Computed values

* m-HfO2, carbon incorporated on the oxygen sublattice complexed with carbon incorporated on the oxygen sublattice, charge -1, spin 1/2, on the O site with 4 Hf at a mean 2.20 Å and the O site with 3 Hf at a mean 2.08 Å, about C1 symmetry, nucleus: Hf with 6 O at 2.10 to 2.20 Å and 1 C at 2.35 Å, 2.93 Å from the atom with the most spin: r2SCAN on HSE06 geometries (remark: hardly checked against measurements for such a metal; the orbital term is left out, and may be large; the isotropic part lacks core polarization) isotropic component of the ¹⁷⁷Hf hyperfine tensor 73.1 MHz, dipolar ¹⁷⁷Hf hyperfine coupling constant T (A∥ = a_iso + 2T) 5.62 MHz
* HfSiO4 in I41/amd, no. 141, silicon vacancy complexed with the oxygen vacancy, charge -1, spin 1/2, about C1 symmetry, nucleus: Hf with 8 O at 2.05 to 2.27 Å, 2.05 Å from the atom with the most spin: PBEsol on HSE06 geometries (remark: this charge is never the stable one; the isotropic part lacks core polarization) isotropic component of the ¹⁷⁷Hf hyperfine tensor -5.83 MHz, dipolar ¹⁷⁷Hf hyperfine coupling constant T (A∥ = a_iso + 2T) 2.96 MHz
* HfZrO4 in Pc, Al on Zr's site next to a vacancy of O, polar orthorhombic phase, Hf and Zr in alternate (001) planes, charge +2, spin 1/2, on the O site with 2 Hf and 2 Zr at a mean 2.19 Å, about C1 symmetry, nucleus: Hf with 6 O at 2.00 to 2.21 Å, 3.26 Å from the atom with the most spin: r2SCAN on HSE06 geometries (remark: the isotropic part lacks core polarization) isotropic component of the ¹⁷⁷Hf hyperfine tensor -4.07 MHz, dipolar ¹⁷⁷Hf hyperfine coupling constant T (A∥ = a_iso + 2T) -0.18 MHz